Calculated properties

r²SCAN run on TiSi in Pnma, No. 62, freestanding (001) thin film (t = 1.75 nm), 28 atomic layers thick, each surface Si/Ti-terminated and cut 1.13 Å above the underlying Si/Ti layer, T = 300 K, current in the [100] direction (remark: not checked against measurements) finished: ballistic electrical conductance per unit width with a rigid -0.2 eV shift of the Fermi level = 5.02 G₀/nm, ballistic electrical conductance per unit width with a rigid -0.1 eV shift of the Fermi level = 4.52 G₀/nm, ballistic electrical conductance per unit width with a rigid +0.1 eV shift of the Fermi level = 5.30 G₀/nm, ballistic electrical conductance per unit width with a rigid +0.2 eV shift of the Fermi level = 4.85 G₀/nm